Computed values

| crystal | symmetry | system | theory | remark | result |
|---|---|---|---|---|---|
| RuSi | Pm$\bar{3}$m | uniaxial tension along [111] superimposed on a constant hydrostatic tensile stress of 2 GPa, other stress components relaxed, stress and strain relative to the hydrostatic state | DFT-r2SCAN | - | ρv² of the slowest elastic wave at 5% elongation 75.2 GPa |
| amorphous indium-gallium oxide (2:1 In:Ga) | - | Ga atom (bonded to 5 O; 3.74 Å from the defect) at interstitial H (charge +1; as a hydroxyl; nearest metals In at 2.5 Å, In at 2.5 Å, In at 2.8 Å, In at 3.0 Å and In at 3.1 Å) | DFT-r2SCAN | such values missed their lab check; a learned potential made the glass | ⁷¹Ga C_Q 7.8 MHz; quadrupolar asymmetry 0.41 |
| wurtzite Zn$_{0.67}$Mg$_{0.33}$O(0001) film sandwiched between two Au(111) electrodes under short-circuit boundary conditions | - | t$_{FE}$ = 8 cation layers, ordered alloy (minority-cation zigzag chains), Au (fcc) strained to the FE, abrupt interfaces, single domain | r²SCAN+rVV10 | not checked against measurements; an electrode reconstructed | zero-field out-of-plane polarisation of the structure at the film centre, referenced to the layered hexagonal structure 80.7 μC cm⁻²; electric flux density at the center of the film 79.5 μC cm⁻²; relative change in out-of-plane lattice spacing from bulk to film center at the same in-plane lattice -0.4 % |
| bare anatase-phase TiO$_2$ (101) substrate | - | Si atom (bonded to 2 H and 2 Cl) of intact adsorbed SiH2Cl2, adsorption density 0.86 nm⁻² | r²SCAN+rVV10 | at best metastable, as a reacted form is lower | d_Si-H 1.47 Å; d_Si-Cl 2.06 Å; height above the topmost non-hydrogen atom of the adsorbate-free surface 2.5 Å |
| C | Fd-3m | Mg on C's site next to interstitial H, charge 0, Cs symmetry, local vibrational mode: the highest of 2, mainly a stretch of C-H | DFT-r2SCAN | may depend on the cell's size and k-points; rough, as the stretch pulls hard on its neighbours | harmonic vibrational frequency 3685 cm^-1; wavenumber ν̃ in the harmonic approximation for ²H on the defect's H site 2680 cm^-1; harmonic frequency with ¹³C replacing one ¹²C atom 1.04 Å from the defect's H 3678 cm^-1 |
| clean Nb(110) | - | surface Nb atom (bonded to 10 Nb, and to Mo and 2 Cl of the adsorbate; level with the adsorbate-free surface's top heavy atom; one of 4 alike) beside the adsorbed product of the step MoCl5 → MoCl4* + Cl*, adsorption density 0.81 nm⁻² | r²SCAN+rVV10 | the product may have lower forms | length of the shortest niobium–niobium bond 2.77 Å; longest Nb–Nb bond length 3.42 Å; Nb–Mo bond length to the adsorbate 2.58 Å; Nb–Cl bond length to the adsorbate 2.74 Å |
| fully NH-covered TiN(111), with NH on the N sites that continue the bulk lattice | - | In atom (in C2H6In; bonded to 2 C, and to 2 N of the surface) of the adsorbed product of the step N-H* + InMe3 → N-InMe2* + CH4, adsorption density 1.08 nm⁻² | PBEsol ΔSCF on r²SCAN+rVV10 geometries | its lab check passed, but had no case like this; an idealized termination; its calibration, in a metal, may not carry over; the product may have lower forms; the hole is probably overscreened in this small cell | binding energy of the In 3d5/2 photoemission line (zero at the Fermi level, calibrated using one measured line) 444.61 eV |
| interstitial O in amorphous In-Ga-Zn oxide (In:Ga:Zn = 3:1:2) | - | at a site where it rests at charge 0 as a peroxide ion, with O bonded to Zn at 1.93 Å, In at 2.44 Å, and O bonded to In at 2.27 Å, In at 2.31 Å, In at 2.32 Å | HSE06 (relaxed in HSE06) | a learned potential made the glass; not checked against measurements, and a related check on crystals missed; the RPA puts such levels lower in energy; one site in one model; includes a lasting rearrangement of the glass | (0/2−) transition level below the conduction band 1.10 eV |
| a-Ga$_2$O$_3$ | - | O atom (bonded to 3 Ga; to 2 Ga without the defect; 3.14 Å from the defect) at an O vacancy (charge 0; the missing O was bonded to 3 Ga; nearest metals Ga at 1.4 Å, Ga at 1.7 Å, Ga at 2.3 Å, Ga at 3.0 Å and Ga at 3.6 Å) | LAK on r²SCAN geometries | such values missed their lab check; a learned potential made the glass | oxygen-17 quadrupolar coupling C_Q 4.49 MHz |
| amorphous SiO$_2$ with 4.1×10¹⁴ F atoms/cm² | - | etch step (*O)2SiF2 + Cl(g) → (*O)SiClF2 + *O• (Cl• breaking the Si-O back bond, from the Si side), bonded neighbors of one Si in the initial state: F (1.56 Å), F (1.58 Å), O (1.60 Å), O (1.61 Å), lateral cell area 1.45 nm² | r²SCAN+rVV10 | this method missed its lab check on barriers; a lower path may exist; one patch of a glass that a learned potential made; one site of one small amorphous model; semilocal DFT tends to lower or remove radicals' barriers; the surface is metastable, as it has a lower form; without the halogen atom's spin-orbit coupling | E$_{TS}$ − E$_{separated}$ reactants 1.39 eV |
| product complex for the gas-phase protonolysis reaction TaH(CH$_3$O)$_4$ + H$_2$ → TaH$_2$(CH$_3$O)$_3$ + CH$_3$OH | - | singlet state | PW6B95-D3(BJ)//ωB97X-D3(BJ) | not checked against measurements | 298 K enthalpy referenced to the isolated reactants 88.1 kJ mol⁻¹ |
| Co_Ti substitutional defect at the (101) twin boundary in C54-type TiSi$_2$ | - | one solute per 0.80 nm² of boundary, lattice parameters ordered a < b < c | DFT-PBEsol | not checked against measurements | Rice-Wang embrittlement energy per solute atom, signed negative for embrittlers and positive for cohesion enhancers, solute at its lowest-energy site on either fracture surface -1.47 eV |